First-principles data

the reaction MoOF2* → MoOF* + F* on Mo(110) was studied in harmonic transition-state theory on rev-vdW-DF2 (remark: this method missed its lab check on barriers), where its log10 of the forward rate constant in s⁻¹ at 200 °C equals 7.6, its log10 of the forward rate constant in s⁻¹ at 300 °C equals 8.5, its log10 of the forward rate constant in s⁻¹ at 400 °C equals 9.1 and its log₁₀(k_−1/s⁻¹), reverse step, per site with θ = 1 for each reacting adsorbate, T = 300 °C equals 5.6.
Within harmonic transition-state theory on RPBE//rev-vdW-DF2, the reaction Ir(EtCp)(chd)* + O* → Ir(cyclo[CH2CHCHCHCHCH])(EtCp)* + OH* on Ir(211) (chd: 1,3-cyclohexadiene) (remark: a much lower path may exist) is found to have a base-10 logarithm of the per-site forward rate constant in s⁻¹ at 200 °C and unit coverages of -10.1, a base-10 logarithm of the per-site forward rate constant in s⁻¹ at 300 °C and unit coverages of -6.2, a base-10 logarithm of the per-site forward rate constant in s⁻¹ at 400 °C and unit coverages of -3.4 and a log₁₀(k_−1/s⁻¹), reverse step, per site with θ = 1 for each reacting adsorbate, T = 300 °C of -14.3.
dissociation of adsorbed CH3CH2CH2C into CH3CH2CHC* and H* on Si-terminated C54 TiSi2(111) was studied in harmonic transition-state theory on r2SCAN+rVV10//rev-vdW-DF2 (remark: the same calculation in rev-vdW-DF2 missed its lab check on barriers), where its log10 of the forward rate constant in s⁻¹ at 200 °C equals 5.7, its log10 of the forward rate constant in s⁻¹ at 300 °C equals 6.9, its log10 of the forward rate constant in s⁻¹ at 400 °C equals 7.8 and its log₁₀(k_−1/s⁻¹), reverse step, per site with θ = 1 for each reacting adsorbate, T = 300 °C equals 7.5.
the reaction Ru(C2H5)Cp(CO)2* + O* → Ru(cyclo[CCHCHCHCH])(C2H5)(CO)2* + OH* on Ru(0001) precovered with 7.5 O per nm² (supercell area of 1.59 nm²) was studied in harmonic transition-state theory on optB88-vdW//rev-vdW-DF2 (remark: the same calculation in rev-vdW-DF2 missed its lab check on clean surfaces' barriers; an adsorbed state may be short-lived; a lower minimum lies just before the saddle; may be too fast, as any rise to the separated fragments isn't counted), where its base-10 logarithm of the per-site forward rate constant in s⁻¹ at 200 °C and unit coverages equals 8.9, its base-10 logarithm of the per-site forward rate constant in s⁻¹ at 300 °C and unit coverages equals 9.6 and its base-10 logarithm of the per-site forward rate constant in s⁻¹ at 400 °C and unit coverages equals 10.2.
Within harmonic transition-state theory on optB88-vdW//rev-vdW-DF2, CH3O* -> CH3* + O* on IrSi(011) with Si termination, in the b < a < c setting (remark: the same calculation in rev-vdW-DF2 missed its lab check on barriers) is found to have a log10 of the forward rate constant in s⁻¹ at 200 °C of -11.2, a log10 of the forward rate constant in s⁻¹ at 300 °C of -7.1, a log10 of the forward rate constant in s⁻¹ at 400 °C of -4.3 and a log₁₀(k_−1/s⁻¹), reverse step, per site with θ = 1 for each reacting adsorbate, T = 300 °C of -6.2.
the reaction SiHF* → SiH* + F* on Rh(111) was studied in harmonic transition-state theory on optB88-vdW//rev-vdW-DF2 (remark: the same calculation in rev-vdW-DF2 missed its lab check on barriers), where its log10 of the forward rate constant in s⁻¹ at 200 °C equals 0.4, its log10 of the forward rate constant in s⁻¹ at 300 °C equals 2.5, its log10 of the forward rate constant in s⁻¹ at 400 °C equals 4.0 and its log₁₀(k_−1/s⁻¹), reverse step, per site with θ = 1 for each reacting adsorbate, T = 300 °C equals 11.6.
Within harmonic transition-state theory on r2SCAN+rVV10//rev-vdW-DF2, the reaction BH* → B* + H* on W(110) (remark: the same calculation in rev-vdW-DF2 missed its lab check on barriers) is found to have a log10 of the forward rate constant in s⁻¹ at 200 °C of 8.7, a log10 of the forward rate constant in s⁻¹ at 300 °C of 9.4, a log10 of the forward rate constant in s⁻¹ at 400 °C of 9.9 and a log₁₀(k_−1/s⁻¹), reverse step, per site with θ = 1 for each reacting adsorbate, T = 300 °C of 8.3.
the reaction TiF4* + Al* → TiF3* + AlF* on Al-terminated γ-TiAl(110) was studied in harmonic transition-state theory on r2SCAN+rVV10//rev-vdW-DF2 (remark: the same calculation in rev-vdW-DF2 missed its lab check on barriers; the saddle is only one stage's, and another may be higher; DFT didn't follow the whole path; the slab's lower magnetic state isn't used), where its base-10 logarithm of the per-site forward rate constant in s⁻¹ at 200 °C and unit coverages equals 7.8, its base-10 logarithm of the per-site forward rate constant in s⁻¹ at 300 °C and unit coverages equals 8.7 and its base-10 logarithm of the per-site forward rate constant in s⁻¹ at 400 °C and unit coverages equals 9.3.